First-principles data

* bare Mo(110) surface, 0.84 nm^2 surface supercell: rev-vdW-DF2//r2SCAN+rVV10 electronic work function 4.78 eV